| Crystal | System | Theory | Remark | Forward reaction barrier [eV] | Activation energy of the reverse reaction [eV] | EFS − EIS [eV] |
|---|---|---|---|---|---|---|
| near-interface Si dangling-bond defect backed by one N and two C at nitrided SiO2 on 4H-SiC(11-20) | 0.6 Å into the 4H-SiC from interface 2, total charge 0, reaction: Si-H + H′2 → Si-H′ + HH′ | RPBE | one path at one site in one model; the same calculation in HSE06 missed its lab check | 1.94 | 2.60 | -0.66 |